HSE06 run on Pt2Fe2Zr4Sb3As (C2, No. 5) finished: mixing enthalpy with respect to I-42d Zr2FePtSb2 and I-42d Zr2FePtAs2 = 15.48 meV/atom